compound & space group & case & method & remark & result \\
\hline
Ag4PbGeS6 & Cm & at 8 GPa & PBEsol & - & density of electronic states g(E) within roughly 0.4 eV on either side of the Fermi level 0.260 states/eV per atom \\
trigonal H$_2$Ca$_2$O$_3$ & P-3m1 & +0.8% strain applied along the [11-20] axis & r2SCAN+rVV10 & doubtful & hole effective mass (harmonic mean over directions) 1.472 mₑ \\